Computed values

Formula & Symmetry & Case & Theory & Remark & Result & experiment \\
\hline
Ge3Se4O2 & P1 & +1.2% biaxial strain in the (010) plane & r²SCAN & - & strain energy per atom 1.402 meV per atom; average in-plane stress (tensile positive) 0.795 GPa & - \\
Cu3PSe4 & I-42m & - & SevenNet-0 (machine-learned potential) & - & bulk modulus B 63 GPa & - \\
orthorhombic Rh2Zr3Cd & Fmmm, No. 69 & - & r²SCAN & - & D(E) averaged from about 0.2 eV below to about 0.2 eV above EF 0.827 states/eV per atom & - \\
rhombohedral K3TaSeTe3 & R3m, No. 160 & +1.6% uniaxial deformation along [1-100] & r²SCAN & - & mean atomic volume 38.0 Å³/atom & - \\
Pt2InSn & P4/mmm & - & GGA-PBEsol & - & D(E) averaged from about 0.2 eV below to about 0.2 eV above EF 0.332 states/eV per atom; ⟨vF⟩ 8.580 10⁵ m/s; orientationally averaged unscreened plasma frequency 6.691 eV; free-carrier plasma energy in the ab plane 6.686 eV; intraband plasma energy for polarisation parallel to the c axis 6.702 eV; ρ × λ (directional average) 10.63 10⁻¹⁶ Ω m² & - \\
BaMoF6 & R-3m & - & WC & - & largest local spin magnetic moment μ_spin 1.546 Bohr magnetons & - \\
Pb2Mn2S3Te & Pm & - & MACE-MPA-0 (machine-learned potential) & not the ground state & minimum optical phonon frequency ω_min at the Γ point (imaginary modes negative) 26.18 cm^-1 & - \\
orthorhombic Zr2CB & Pmma, No. 51 & - & GGA-PBEsol & - & bulk modulus B 198 GPa & - \\
tetragonal MgTl2SiSe4 & I-42m, No. 121 & +2% (001) biaxial strain, out-of-plane dimension fixed & GGA-PBEsol & doubtful & mean high-frequency relative permittivity 8.862; mean long-wavelength refractive index 2.977 & - \\
wurtzite BeO & P63mc, No. 186 & at 6 GPa & HSE06+BSE & - & electron–hole binding energy of the lowest direct excitonic state 0.675 eV; energy of the lowest optically active exciton 9.145 eV; BSE refractive index at 589 nm 1.789 & BeO (P63mc) at ambient pressure: refractive index 1.679 (extrapolated to infinite wavelength); BeO (wurtzite, P63mc) at ambient pressure: exciton binding energy 175 meV \\
tetragonal Ru2Pt & I4/mmm, No. 139 & - & WC & - & enthalpy of formation -0.01 eV/atom & - \\
Cs2AcLaTeS3 & Pm & on the lattice of Cs2AcLaSeS3 & GGA-PBEsol & - & minimum optical phonon frequency ω_min at the Γ point (imaginary modes negative) 38.97 cm^-1; mean high-frequency relative permittivity 5.395; mean long-wavelength refractive index 2.323 & - \\